Computed values

According to PBE, a (10-11)-oriented film of zirconium (Zr) (~10 Å thick, outermost Zr replaced by Hf) has a work function of 3.90 eV. According to PBEsol, a (110) slab of tetragonal RuFe2Ni3 in P4/mmm (film thickness 5.3 Å) has a work function of 4.79 eV. At the PBE level, a (111)-oriented film of triniobium tin (Nb3Sn) (thickness t ≈ 7 Å) shows a work function of 4.77 eV. According to PBEsol, a (001) slab of tetragonal tungsten disilicide (film thickness 11.7 Å) has a work function of 4.53 eV. In experiments on WSi2 (I4/mmm), the work function is 4.7 eV (300 K). According to rVV10, a 2D slab of monoclinic MoReS3Se in Pm (layer count 1) (remark: doubtful) has a work function of 4.40 eV. According to r2SCAN, a (001) slab of orthorhombic CoFe in Cmme (film thickness 7.9 Å) has a work function of 5.03 eV. At the PBE level, the (110) surface of RuAl2 in I4/mmm (13.4 Å film) shows a work function of 4.39 eV. According to r2SCAN, a (110)-oriented film of LiPd2Sn (~9 Å thick, outermost Sn replaced by Hf) has a work function of 4.13 eV. At the r2SCAN+rVV10 level, a (110) slab of orthorhombic PdNiSi2 in Pmm2 (film thickness 9.1 Å) shows a work function of 4.84 eV. At the PBEsol level, a (001) slab of tetragonal lithium iron(III) oxide (LiFeO2) in I41/amd (film thickness 4.1 Å) shows a work function of 4.77 eV. At the PBE level, the (100) surface of WHfO4 in Pmmm (7.6 Å film) shows a work function of 3.58 eV. At the PBE level, a (110) slab of L10 NiCu (film thickness 3.5 Å) shows a work function of 4.73 eV.